First-principles data

- (010) TiVWN3 surface (space group Amm2, no. 38), 8.5 Å slab: DFT (PBE) ⟨dNN⟩ 2.056 Å, distance between the top and bottom atomic planes of the slab 7.037 Å, minimum distance between any two atoms 1.939 Å